{"compound": "Ni-Cu-Zn compound NiCu2Zn3", "space_group": "P-3m1, no. 164", "method": "HSE12s", "mean density of states in a window of roughly ±0.4 eV centred on EF [states/eV per atom]": 0.250}
{"compound": "KMgH9C2O10", "space_group": "P-1", "system": "neutral H interstitial, 46-atom cell, from the pure elements", "method": "DFT-PBEsol", "E_f [eV]": 2.5}
{"compound": "yttrium nickel germanide YNiGe3", "space_group": "Cmmm, no. 65", "system": "(1 0 0) facet, 6.1 Å thick", "method": "HISS", "remark": "doubtful: it includes the strain energy of another functional's geometry", "surface energy [J/m2]": 1.4}
{"compound": "sodium manganese tin selenide Na2MnSnSe4", "space_group": "P-4, no. 81", "system": "neutral sodium on the manganese site (Na_{Mn}), 32 atoms/cell", "method": "rMS-RPBEl", "net spin magnetic moment per cell [Bohr magnetons]": 4, "largest local magnetic moment (spin contribution) [Bohr magnetons]": 4.345}
{"compound": "Sn3Ge7", "space_group": "I-4m2", "system": "neutral Sn vacancy (next to 4 Sn), 30-atom cell", "method": "BEEF-vdW", "mean density of states in a window of roughly ±0.4 eV centred on EF [states/eV per atom]": 0.150}
{"compound": "Mg-Pd-Zn compound Mg2PdZn5", "space_group": "I4/mmm, no. 139", "method": "r²SCAN+rVV10", "mean density of states in a window of roughly ±0.4 eV centred on EF [states/eV per atom]": 0.288}
{"compound": "La-Pd-Sn compound La2Pd6Sn", "space_group": "P-3m1, no. 164", "system": "(10-11) facet, 7.7 Å thick", "method": "DFT-r2SCAN", "vacuum work function [eV]": 2.8}
{"compound": "Gd-Cu-Cd compound GdCuCd", "space_group": "P-62m, no. 189", "system": "(10-10) facet, 19.2 Å thick", "method": "DFT-PBEsol", "mean distance to the closest neighbouring atom [angstrom]": 2.783, "extent of the slab's atomic coordinates along the surface normal [angstrom]": 17.72, "closest atom–atom distance [angstrom]": 2.675}
{"compound": "Mo-Co-Al compound MoCo2Al", "space_group": "Fm-3m, no. 225", "system": "(1 1 0) facet, 4.1 Å thick", "method": "PET-OMat-S (machine-learned potential)", "surface energy [J/m2]": 1.9}
{"compound": "Ba-Zn compound Ba2Zn", "space_group": "I4/mcm, no. 140", "system": "(1 0 1) facet, 8.2 Å thick", "method": "optPBE-vdW", "mean density of states in a window of roughly ±0.2 eV centred on EF [states/eV per atom]": 1.589}
{"compound": "hafnium zirconium niobium nitride HfZr3NbN5", "space_group": "R3m, no. 160", "system": "neutral zirconium vacancy defect (Vac_{Zr}) (site 1 of 3), 30 atoms/cell", "method": "DFT-HSE06", "mean density of states in a window of roughly ±0.4 eV centred on EF [states/eV per atom]": 0.269}
{"compound": "PtCu2", "system": "(001) film, about 11 Å thick", "method": "r²SCAN+SOC", "vacuum work function [eV]": 5.2}
{"compound": "Ga2AlBAs4", "space_group": "Cm, no. 8", "system": "carbon substitutional on arsenic (C_{As}) (site 1 of 4), 1 out of 36", "method": "PET-OMAD-S (machine-learned potential)", "ΔE_sub [eV]": 1.4}
{"compound": "CdGa5Al5O16", "space_group": "Cm", "system": "neutral O vacancy (site 4 of 12), 27-atom cell", "method": "vdW-DF-cx", "theoretical largest energy gap near the Fermi level [eV]": 1.452, "theoretical energy separation between the highest filled and lowest empty states [eV]": 1.452}
{"compound": "Hf2S3Se", "space_group": "P-3m1", "method": "PET-OMat-S+D3(BJ) (machine-learned potential)", "average volume per atom [A^3/atom]": 22}
{"compound": "Tl2SeCl2Br4", "space_group": "I4/m, no. 87", "system": "(1 0 1) facet, 17.4 Å thick", "method": "DFT-r2SCAN", "remark": "doubtful: it includes the strain energy of another functional's geometry", "surface energy [J/m2]": 0.1}